{"compound": "AgSb2TeSe3", "space_group": "R-3m", "method": "r2SCAN+rVV10", "L* value": 74, "color coordinate a*": 0.00, "CIE 1976 b* coordinate": -4, "CIELAB chroma": 4}
{"compound": "Na3PaU2S6", "space_group": "C2/m", "method": "r²SCAN", "Pa–S nearest-neighbor distance [Å]": 2.77, "U–S nearest-neighbor distance [Å]": 2.81, "Na–S nearest-neighbor distance [Å]": 2.89}
{"compound": "Ra2BiNbO6", "space_group": "#148", "method": "r2SCAN shifted to the HSE06 gap", "long-wavelength refractive index": 2.25, "optical permittivity ε_opt": 5.08, "n at 589 nm": 2.34, "long-wavelength Δn": 0.003, "optical anisotropy Δn (589 nm)": 0.002, "Abbe no.": 19}
{"compound": "ZnC2O4·4H2O", "space_group": "P3121", "method": "r2SCAN+rVV10", "Pugh's ductility index (B/G)": 3.74, "longitudinal sound velocity [km/s]": 3.60, "transverse speed of sound [km/s]": 1.60, "Debye-averaged speed of sound [km/s]": 1.80, "Debye temperature (Θ_D) [K]": 255, "minimum lattice thermal conductivity [W/m-K]": 0.85}
{"compound": "simple cubic Po", "method": "r2SCAN+rVV10", "average Bader charge of Po [e]": 0.00}
{"compound": "KMgInP2", "space_group": "#12", "method": "HSE06", "computed band gap [eV]": 1.82}
{"compound": "NiCu", "space_group": "P-6m2", "method": "r²SCAN", "mean atoms-in-molecules (AIM) basin volume for Ni [Å^3]": 11.1, "mean atoms-in-molecules (AIM) basin volume for Cu [Å^3]": 10.7}
{"compound": "PbSb2Po4", "space_group": "R-3m", "method": "HSE06", "computed band gap [eV]": 0.00}